First-principles data

Hf2NbSe2Te4 (P3m1), neutral Se vacancy (site 1 of 2), 36-atom cell, from the pure elements by mBEEF (remark: doubtful: it includes the strain energy of another functional's geometry) -> ΔE$_f$ 3.9 eV